When the aluminum–phosphorus complex (AlSi–PSi) in tetragonal zirconium orthosilicate [#141] (charge 0, Cs symmetry, local vibrational mode: the only one) is calculated with r²SCAN (remark: its lab check passed, but had no case like this; may lie within the host's longitudinal optical band), the vibrational frequency in the harmonic approximation is 1132 1/cm. We ran r2SCAN+rVV10 on a gain peak (mostly the O-H stretch of weakly hydrogen-bonded OH bonded to two Al; the 2nd highest in wavenumber of 3 such) in the infrared difference spectrum (after less before, reacting groups only, field normal to the surface, 20 cm-1 line width) of the step Ru(dmbd)(CO)3 → Ru(dmbd)(CO)2* + CO (dmbd = 2,3-dimethylbutadiene) on hydroxylated alpha-Al$_{2}$O$_{3}$ (0001) carrying 15.3 × 10¹⁴ bridging OH/cm² (computational cell 1.4 nm² in area) (remark: such values missed their lab check in r2SCAN+rVV10; the product may have lower forms) and found that its vibrational frequency in the harmonic approximation is 3791 1/cm. We ran r²SCAN on the germanium–nitrogen complex (GeLa–NO) in hexagonal lanthana (charge 0, at a 4-fold site of O, C1 but nearly Cs symmetry, further mode above the host's phonon bands: the 2nd highest of 2, largest on an O with 1 Ge, 3 La, 5 O and 1 N as neighbours) and found that its vibrational frequency in the harmonic approximation is 617 1/cm. We ran r²SCAN on F on O's site next to Si on Y's site in cubic Y2O3 [Ia-3] (charge +2, C1 symmetry, local vibrational mode: the 2nd highest of 4) (remark: its lab check passed, but had no case like this) and found that its vibrational frequency in the harmonic approximation is 779 1/cm and its harmonic vibrational frequency with silicon-30 substituted for the defect's silicon-28 atom is 767 1/cm. When the band of the Si-Cl stretch of Cl bonded to Si (one mode per cell) at the reacting site after the step N-H* + SiMe3Cl → N-SiMe2Cl* + CH4 on (0001)-oriented β-Si$_{3}$N$_{4}$ with 6.0 NH$_{2}$ and 6.0 NH surface species per nm² (computational cell 1.5 nm² in area) is calculated with PBEsol (remark: such values missed their lab check in r2SCAN+rVV10; the product may have lower forms; less sure, as it couples to atoms that were held), the vibrational frequency in the harmonic approximation is 445 1/cm. When the calcium–sulfur complex (CaHf–SO) in monoclinic hafnia [#14] (charge +4, at a 3-fold site of O, C1 symmetry, local vibrational mode: the 3rd highest of 3) is calculated with RPBE at r2SCAN's lattice (remark: its lab check passed, but had no case like this; the structure may be metastable in r2SCAN; may lie within the host's longitudinal optical band), the vibrational frequency in the harmonic approximation is 798 1/cm. When the band of the Si-O stretch of OH bonded to Si (mixed with the bend of OH bonded to Si; motion of the slab's own bonds; 8 modes per cell) at the reacting site after the step O-MoOCl3* + H2O → O-MoOCl2(OH)* + HCl (earlier: MoOCl4 binds at O-H and loses Cl as HCl) on Q³ α-cristobalite SiO$_{2}$(101) surface (4.9 SiOH nm⁻²) (computational cell 1.6 nm² in area) is calculated with r2SCAN+rVV10 (remark: such values missed their lab check in r2SCAN+rVV10; the product may have lower forms), the intensity-weighted centroid of the harmonic frequencies is 909 1/cm and the harmonic frequency with H replaced by D is 894 1/cm. We ran rev-vdW-DF2 on the band of the twist of BH2 bonded to two Ge (one mode per cell) at the reacting site after the step BH3(g) → BH2* + H* (at the two atoms of one dimer (bare Ge and bare Ge)) on adsorbate-free Ge(001)-(2x1) (computational cell 2.6 nm² in area) (remark: other bonds also changed, which the equation doesn't show; the product may have lower forms) and found that its vibrational frequency in the harmonic approximation is 655 1/cm. We ran r2SCAN+rVV10 on the band of the bend of NH bonded to three Ga (the lower in wavenumber of 2 such; one mode per cell) at the reacting site before the step N-H* + SiMe3(NMe2) → N-SiMe3* + HNMe2 on NH$_{2}$/H-terminated GaN(10$\bar{1}$0) (one NH$_{2}$ on each surface Ga, one H on each surface N) (computational cell 1.0 nm² in area) and found that its vibrational frequency in the harmonic approximation is 992 1/cm and its harmonic frequency with H replaced by D is 756 1/cm. We ran PBEsol at r2SCAN's lattice on the nitrogen–vacancy complex (NO–VIn) in monoclinic IGZO [#10] (Ga and Zn ordered in rows, charge +1, C1 symmetry, local vibrational mode: the highest of 3 found about its light atoms) (remark: its lab check passed, but had no case like this; the defect has a further local mode, which wasn't calculated) and found that its vibrational frequency in the harmonic approximation is 991 1/cm. When the lithium–silicon complex (LiGa–SiGa) in β-gallium(III) oxide (charge +1, at a 4-fold site of Ga, C1 symmetry, local vibrational mode: the 3rd highest of 3, mainly a stretch of O-Si) is calculated with RPBE at r2SCAN's lattice (remark: its lab check passed, but had no case like this; may lie within the host's longitudinal optical band), the vibrational frequency in the harmonic approximation is 821 1/cm. We ran r2SCAN+rVV10 on the band of the antisymmetric Si-C stretch of CH3 bonded to Si (mixed with the rock of CH3 bonded to Si; 2 modes per cell) at the reacting site after the step O-H* + SiMe3(NMe2) → O-SiMe3* + HNMe2 on AlN(10-10), with one OH on each top Al and one H on each top N (0.9 nm² cell) (remark: the product may have lower forms) and found that its intensity-weighted centroid of the harmonic frequencies is 676 1/cm and its harmonic frequency with H replaced by D is 547 1/cm.